Calculated properties

HfO2: the (−111) surface of monoclinic HfO2 with 2 F, 2 N, 1 O and 1 H added, structure 6333c2 / PBEsol / energy from the start: -9.14 eV